Simulation summary

r2SCAN ΔSCF on r2SCAN+rVV10 geometries gives an N atom (in C7H11HfN; bonded to 2 C and Hf; accepting an H bond from O) of the adsorbed product of the step O-H* + O-Hf(C5H5)(NMe2)2* → (O)2Hf(C5H5)(NMe2)* + HNMe2 (earlier: HfCp(NMe2)3 binds at O-H and loses NMe2 as HNMe2) on amorphous SiO<sub>2</sub> with a surface OH density of 4.1 nm⁻² (areal coverage of 0.69 per square nanometer) (remark: not checked against measurements; one small patch, and a learned potential made the glass; the surface is metastable, as it has a lower form; the product may have lower forms) a BE(N 1s) − BE(N 1s of N bound to 2 C and one Hf in gas-phase HfCp(NMe2)3) of 0.89 eV, a N 1s core-level shift in the initial-state approximation, referenced to N bonded to 2 C and Hf in gaseous tris(dimethylamido)cyclopentadienylhafnium of 1.38 eV and a final-state (relaxation) contribution to the N 1s binding-energy shift vs N bound to 2 C and one Hf in gaseous CpHf(NMe2)3 of -0.49 eV.